Calculations on Au2AgSn in P4/mmm with DFT-LDA yield an electronic DOS in a window of about ±0.2 eV centered on the Fermi energy of 0.272 states/eV per atom and an average Fermi velocity of 10.23 10⁵ m/s.